Computed values

| crystal | symmetry | case | theory | remark | result |
|---|---|---|---|---|---|
| SiMe3(NMe2) adsorbed on a free monolayer of MoS2 | - | coverage 0.72 per nm², intact | rev-vdW-DF2//r2SCAN+rVV10 | not checked against measurements | adsorption energy (negative if bound) -0.54 eV |
| formation of SiOC(CF3)(CHC(CF3)(O))* and CH3* from Si(CH3)(OC(CF3)(CHC(CF3)(O)))* on the (111) surface of copper | - | - | optB88-vdW//rev-vdW-DF2 | the same calculation in rev-vdW-DF2 missed its lab check | intrinsic activation energy of the surface step, from the adsorbed reactant 1.65 eV |
| α-Al2O3 | R-3c | As on Al's site, charge -2, As relaxed off the site | DFT (PBEsol) | - | on-site force constant of As along the softest direction 14.2 eV/Å²; on-site force constant of As along the intermediate principal axis 20.3 eV/Å²; As self-force constant along the stiffest principal axis 20.3 eV/Å² |
| bare W(110) | - | reaction Hf(NEtMe)4 → C12H31HfN4* + H* (by C-H scission; Hf(NEtMe)4 = tetrakis(ethylmethylamido)hafnium) at a full inhibitor layer of acetic acid (bound by AcOH → C2H3O2* + ½ H2; 7.4 per nm²), less one molecule per cell,, 1.48 nm² cell, gas at 10 Pa | transition-state theory on r2SCAN+rVV10 | not checked against measurements; an unconfirmed saddle; with estimated vibrations | activation energy for reaction out of the adsorbed state from the Arrhenius equation at 250 °C 1.63 eV; log10 of the frequency factor for reaction of the adsorbed molecule in s⁻¹ at 250 °C 9.4; log10 of the rate constant from the adsorbed state in s⁻¹ at 250 °C -6.3; decadic logarithm of the reverse reaction rate constant, k in s⁻¹, at 250 °C 8.4; log10 of the reactive sticking probability at 250 °C -22.1 |